formula, system, method, conduction band minimum below the vacuum level [eV]
Ba₃In₂Bi₄, "(010) thin film, slab thickness of about 7 Å, indexed in the ordered cell, In atoms nearest the surface replaced with Ga", r2SCAN, 3.02